r2SCAN+rVV10 gives tetragonal Cu2CrS4 in P-42m (at a temperature of 600 K) a frequency below which heat is carried (50%) of 49 cm-1 and a frequency below which heat is carried (90%) of 139 cm-1.
r²SCAN predicts that tetragonal potassium periodate in I4_1/a (at a temperature of 300 K) has a frequency below which heat is carried (50%) of 41 cm-1 and a frequency below which heat is carried (90%) of 116 cm-1.
r2SCAN+rVV10 gives tetragonal AgCd2InSe4 in I-42m (at a temperature of 300 K) a frequency below which heat is carried (50%) of 22 cm-1 and a frequency below which heat is carried (90%) of 84 cm-1.
r²SCAN predicts that Ag3Sn2Si3P6 in I-43m (at 600 K) has a frequency below which heat is carried (50%) of 40 cm-1 and a frequency below which heat is carried (90%) of 289 cm-1.
r²SCAN predicts that orthorhombic lanthanum selenite in Pnma (at a temperature of 300 K) has a frequency below which heat is carried (50%) of 38 cm-1 and a frequency below which heat is carried (90%) of 182 cm-1.
r²SCAN gives orthorhombic MgGaF5 in P2_12_12_1 (at a temperature of 300 K) a frequency below which heat is carried (50%) of 62 cm-1 and a frequency below which heat is carried (90%) of 135 cm-1.
r2SCAN+rVV10 gives BeSnSb2 in I-42d (at 300 K) a frequency below which heat is carried (50%) of 30 cm-1 and a frequency below which heat is carried (90%) of 76 cm-1.
r2SCAN+rVV10 predicts that Ba4ZrAs4 in P42/nmc (at 600 K) has a frequency below which heat is carried (50%) of 27 cm-1 and a frequency below which heat is carried (90%) of 75 cm-1.
r2SCAN+rVV10 gives tetragonal ZnInAlTe4 in I-4 (at a temperature of 600 K) a frequency below which heat is carried (50%) of 30 cm-1 and a frequency below which heat is carried (90%) of 58 cm-1.
r2SCAN+U gives Lu2Co(SO4)2(TeO3)2 in P-1 (at 600 K) a frequency below which heat is carried (50%) of 38 cm-1 and a frequency below which heat is carried (90%) of 183 cm-1.
r²SCAN predicts that orthorhombic zinc orthostannate in Cmmm (at a temperature of 300 K) has a frequency below which heat is carried (50%) of 69 cm-1 and a frequency below which heat is carried (90%) of 203 cm-1.
r²SCAN gives orthorhombic NaBOB in Cmcm (at a temperature of 300 K) a frequency below which heat is carried (50%) of 51 cm-1 and a frequency below which heat is carried (90%) of 119 cm-1.
r2SCAN+rVV10 predicts that monoclinic Sr5As2P6 in C2/m (at a temperature of 300 K) has a frequency below which heat is carried (50%) of 43 cm-1 and a frequency below which heat is carried (90%) of 113 cm-1.
r²SCAN gives hexagonal Cs2HfGe3O9 in P6_3/m (at a temperature of 300 K) a frequency below which heat is carried (50%) of 37 cm-1 and a frequency below which heat is carried (90%) of 212 cm-1.
r2SCAN+rVV10 gives tetragonal Al2BiAs in I-42d (at a temperature of 600 K) a frequency below which heat is carried (50%) of 34 cm-1 and a frequency below which heat is carried (90%) of 77 cm-1.
r²SCAN predicts that trigonal Ca2SF2 in P-3m1 (at a temperature of 600 K) has a frequency below which heat is carried (50%) of 103 cm-1 and a frequency below which heat is carried (90%) of 226 cm-1.
r2SCAN+rVV10 gives Rb2TiP2 in Ibam (at 300 K) a frequency below which heat is carried (50%) of 56 cm-1 and a frequency below which heat is carried (90%) of 352 cm-1.
r²SCAN predicts that rhombohedral Ga4B6O15 in R3 (at a temperature of 300 K) has a frequency below which heat is carried (50%) of 66 cm-1 and a frequency below which heat is carried (90%) of 126 cm-1.
r²SCAN predicts that orthorhombic LaCuO3 in Pbcm (at a temperature of 300 K) has a frequency below which heat is carried (50%) of 56 cm-1 and a frequency below which heat is carried (90%) of 146 cm-1.
r²SCAN gives rhombohedral BaAl2Sb2O7 in R32 (at a temperature of 600 K) a frequency below which heat is carried (50%) of 45 cm-1 and a frequency below which heat is carried (90%) of 182 cm-1.
r2SCAN+rVV10 predicts that rhombohedral K4BeP2 in R-3m (at a temperature of 300 K) has a frequency below which heat is carried (50%) of 43 cm-1 and a frequency below which heat is carried (90%) of 109 cm-1.
r2SCAN+U predicts that LaNiO2 in P4/mmm (at 300 K) has a frequency below which heat is carried (50%) of 92 cm-1 and a frequency below which heat is carried (90%) of 354 cm-1.
r2SCAN+rVV10 gives orthorhombic BaLaAgSe2S in Cmcm (at a temperature of 300 K) a frequency below which heat is carried (50%) of 39 cm-1 and a frequency below which heat is carried (90%) of 106 cm-1.
r²SCAN predicts that monoclinic Na2Er2O(BO3)2 in P2_1/c (at a temperature of 300 K) has a frequency below which heat is carried (50%) of 45 cm-1 and a frequency below which heat is carried (90%) of 175 cm-1.